Computed values

DFT-r2SCAN run on Pd₈P [P4/nmm] (remark: the magnetic order is undecided) finished: maximum local moment m_max = 0.24 Bohr magnetons, Js = 0.05 T, absolute spin polarisation at the Fermi level = 37 %, energy of the lowest non-ferromagnetic order relative to the ferromagnetic state = 0.0 meV per magnetic atom
DFT-r2SCAN run on Hf₇N₈ [R3̄m], (0001)-oriented surface finished: surface energy = 0.31 J/m²
rev-vdW-DF2 run on tetragonal CaTiO3 [I4/mcm] finished: enthalpy of formation = -3.35 eV atom⁻¹; vs lab value: CaTiO3 (Pnma): formation enthalpy -1660.6 kJ/mol, or -3.4422 eV/atom (298 K)
DFT-r2SCAN run on Eu₂SeF₂ [I4/mmm] finished: mean atomic volume = 20.0 Å³/atom
PET-MAD run on Ag₂MgBa [Cmcm], (131)-oriented surface finished: energy of the NH₃ dissociation transition state, optimised and evaluated with a machine-learned interatomic potential = 0.43 eV, ΔE_ads of undissociated NH₃ (relaxed and computed with an ML potential) = -0.69 eV, MLIP energy of adjacent coadsorbed NH₃ fragments (MLIP-relaxed structures) = -0.81 eV
DFT-r2SCAN run on Cu₂SmLiP₂ [P3̄m1] finished: mean atomic volume = 15.4 Å³/atom
rev-vdW-DF2 run on alpha-PtO₂ [P3̄m1] finished: ρ = 10.66 g/cm3, energy relative to competing phases = 48 meV per atom; vs lab value: density 10.2 g/cm³
Our DFT code (r²SCAN) run on as-grown Ge:Ga (Ga concentration 10^20.5 cm⁻³, growth at 900 °C) (remark: an upper limit) finished: log10 of the compensating charge concentration in cm⁻³ = 12
Our DFT code (PBE) run on Σ = 5 (210) CSL boundary in Al with Cu and Mg segregants finished: grain boundary energy = 0.121 J/m², solute segregation energy ΔE_seg = -0.453 eV per solute, excess free volume per unit boundary area = 1.22 angstrom
DFT-r2SCAN run on BaMo2As2 [Cmcm] finished: net magnetization = 0.00 Bohr magnetons per atom
Quantum ESPRESSO (ultrasoft) run on strained Cu/Ni₃/Co₁/Ni₁/Re₁/Zn₁ multilayer (ε = +2%) finished: electron work function = 4.89 eV, cap work of separation = 5.24 J/m²
Our DFT code (r²SCAN) run on GaAs:Be ([Be] = 10^18.45 cm⁻³, growth temperature 830 °C, anion share 0.33) (remark: in holes, at the solubility limit) finished: base-10 logarithm of the doping limit per cm³ = 20.36